* InGa₃N₄ (R3m), neutral gallium vacancy (site 1 of 3), 32-atom supercell: LDA (remark: doubtful: the moment doesn't fit the electron count, so bands are partly filled on this k-mesh) net spin magnetisation per cell 2.744 Bohr magnetons, largest on-site spin moment 0.627 Bohr magnetons
* MgIn₈, (001)-cut slab, ~10 Å thick, outermost In replaced by Al: GGA-PBEsol avg. NN distance rNN 2.984 Å, thickness t measured between outermost atomic centres 7.465 Å, minimum distance d_min from a substitution site to any atom in the rest of the slab 3.053 Å